| Formula | Case | Method | Remark | ΔE_seg,FS from interstitial bulk Cu, minimum-energy site on either fracture surface, negative if bound [eV] |
|---|---|---|---|---|
| carbon at the Σ5 (310)[001] symmetric tilt grain boundary in fcc copper | A = 0.81 nm² per solute | r²SCAN | not checked against measurements | -0.95 |